When the gas-phase silylation Ta((CH3)3CN)(N(CH3)2)3 + SiHCl3 → Ta((CH3)3CN)(N(CH3)2)2(SiCl3) + HN(CH3)2 is calculated with ωB97M-V//ωB97X-D3(BJ) (remark: not checked against measurements; one step's saddle wasn't found in DFT), the enthalpy of the singlet transition state for step 1 of 2 relative to the separated reactants at 298 K is 58.0 kJ mol⁻¹. When the gas-phase silylation Ir(hfac)(CO)2 + Si2H6 → Ir(SiH3)(CO)2 + SiH3OC(CF3)(CHC(CF3)(O)) (hfac: hexafluoroacetylacetonate) is calculated with PBE0-D3(BJ)//ωB97X-D3(BJ) (remark: not checked against measurements), the enthalpy of the singlet transition state for step 2 of 2 relative to the separated reactants at 298 K is 61.8 kJ mol⁻¹. We ran ωB97M-V//ωB97X-D3(BJ) on the gas-phase formation of B(CH$_{2}$CH$_{3}$)$_{2}$(CH$_{3}$) and Zn(C$_{2}$H$_{5}$)(CH$_{3}$) from B(CH$_{2}$CH$_{3}$)(CH$_{3}$)$_{2}$ and Zn(C$_{2}$H$_{5}$)$_{2}$ via ligand exchange (remark: not checked against measurements) and found that its enthalpy of the singlet transition state for step 2 of 2 relative to the separated reactants at 298 K is 6.2 kJ mol⁻¹. When the gas-phase reaction of Pt(CH$_{3}$)$_{2}$(cod) with SiH$_{2}$Cl$_{2}$ giving Pt(SiHCl$_{2}$)(CH$_{3}$)(cod) and CH$_{4}$ (cod: 1,5-cyclooctadiene) is calculated with r2SCAN-D4//ωB97X-D3(BJ) (remark: not checked against measurements), the enthalpy of the singlet transition state for step 1 of 2 relative to the separated reactants at 298 K is 45.7 kJ mol⁻¹. When the gas-phase formation of WO(CH$_{3}$)F$_{3}$ and In(CH$_{3}$)$_{2}$F from WOF$_{4}$ and In(CH$_{3}$)$_{3}$ via ligand exchange is calculated with ωB97M-V//ωB97X-D3(BJ) (remark: not checked against measurements), the enthalpy of the singlet transition state for step 1 of 2 relative to the separated reactants at 298 K is -32.6 kJ mol⁻¹. When the vapor-phase exchange reaction [Rh(acac)(cod)] + SiCl$_{4}$ → [Rh(cod)Cl] + SiCl$_{3}$OC(CH$_{3}$)(CHC(CH$_{3}$)(O)) (acac: acetylacetonate, cod: 1,5-cyclooctadiene) is calculated with PBE0-D3(BJ)//ωB97X-D3(BJ) (remark: not checked against measurements), the enthalpy of the singlet transition state for step 2 of 2 relative to the separated reactants at 298 K is 21.8 kJ mol⁻¹. We ran PW6B95-D3(BJ)//ωB97X-D3(BJ) on the gas-phase reaction MoH2Cp2 + Si(CH3)(OSiH3)3 → MoH2(CH3)Cp + Si(OSiH3)3(cyclo[CHCHCHCHCH]) (second reactant: a molecular model of a methyl; surface modeled: a low-k organosilicate) (remark: not checked against measurements) and found that its enthalpy of the singlet transition state for step 1 of 2 relative to the separated reactants at 298 K is 316.0 kJ mol⁻¹. We ran ωB97M-V//ωB97X-D3(BJ) on the gas-phase silylation Rh(hfac)(CO)2 + SiH2Cl2 → Rh(SiHCl2)(CO)2 + Hhfac (Hhfac: hexafluoroacetylacetone (enol), hfac: hexafluoroacetylacetonate) (remark: not checked against measurements) and found that its enthalpy of the singlet transition state for step 1 of 2 relative to the separated reactants at 298 K is 46.8 kJ mol⁻¹. We ran PBE0-D3(BJ)//ωB97X-D3(BJ) on the gas-phase insertion RhCl3 + SiHCl → Rh(SiHCl2)Cl2 (remark: the same calculation in ωB97M-V missed its lab check on activation energies; a ground state's spin is unsure) and found that its enthalpy of the singlet transition state for step 2 of 2 relative to the separated reactants at 298 K is -381.7 kJ mol⁻¹. We ran r2SCAN-D4//ωB97X-D3(BJ) on the gas-phase ligand exchange Ti(N(CH3)2)3Cp + AlH3 → TiH(N(CH3)2)3 + AlH2Cp (remark: not checked against measurements) and found that its enthalpy of the singlet transition state for step 1 of 2 relative to the separated reactants at 298 K is -4.1 kJ mol⁻¹. When the gas-phase oxidative addition Rh(hfac)(CO) + HCl → RhH(hfac)Cl(CO) (hfac: hexafluoroacetylacetonate) is calculated with ωB97M-V//ωB97X-D3(BJ) (remark: this method missed its lab check on activation energies), the enthalpy of the singlet transition state for step 2 of 2 relative to the separated reactants at 298 K is -68.6 kJ mol⁻¹. When the gas-phase addition MoO2(acac)2 + BH3 → MoH(O)(BH2O)(acac)2 (acac: acetylacetonate) is calculated with PBE0-D3(BJ)//ωB97X-D3(BJ) (remark: not checked against measurements), the enthalpy of the singlet transition state for step 2 of 2 relative to the separated reactants at 298 K is -45.2 kJ mol⁻¹.